Simulation summary

Crystal; Symmetry; System; Theory; Remark; Result
Sc6InBi2S3; C2/m, no. 12; -; LDA; doubtful: it includes the strain energy of another functional's geometry; formation energy -1.3 eV per atom
AlZr2Ti; P4/mmm, no. 123; -; EAM (force field); without LO-TO splitting; maximum zone-center phonon frequency (no LO-TO splitting) 245 cm^-1
BaIn2P2; R-3m, no. 166; -; LDA; -; formation energy -0.6 eV per atom
YScAsTe; R3m; -; LAK; -; "electronic density of states near the Fermi level (within about 0.2 eV) 0.541 states/eV per atom; avg. Fermi velocity vF 3.523 10⁵ m/s"
MgYCu2; P63/mmc, no. 194; -; PBEsol; -; "crystal density 5.516 g cm⁻³; avg. NN distance rNN 2.702 angstrom; cell length a 4.493 angstrom; lattice parameter c 8.276 angstrom; average distance from the Y site to its 8 nearest neighbors 2.888 angstrom"
Ti3Zn2Sn; P4/mmm, no. 123; -; PBEsol; -; volume 16 Å3/atom
FePtP; P4/nmm, no. 129; -; SevenNet-l3i5 (machine-learned potential); -; K0 247 GPa
NbCdBr4; C2/m, no. 12; -; r2SCAN+D3(BJ); -; average distance from the Br site to its 3 nearest neighbors 2.762 angstrom
Ga4PBiSb2; Pmm2; -; HSE06; -; formation energy -0.2 eV per atom
Pd8Te; I4/mmm, no. 139; uniaxial [001] strain of -2%; r2SCAN; -; lowest q = 0 optical phonon frequency ν_opt (minus sign if imaginary) 69.20 cm^-1
NiAu; R-3m; -; r2SCAN; -; "cell length a 2.816 angstrom; lattice parameter c 12.65 angstrom; crystal density 14.66 g cm⁻³; avg. NN distance rNN 2.663 angstrom; mean bond length at the Ni site for 12-fold coordination 2.739 angstrom"
RuC2; Immm, no. 71; -; LDA; -; electronic density of states near the Fermi level (within about 0.4 eV) 0.425 states/eV per atom